Simulation summary

According to MS-B86bl, rhombohedral AlGa3N2As2 (No. 160) (remark: doubtful: it includes the strain energy of another functional's geometry) has an enthalpy of formation of -0.09 eV per atom.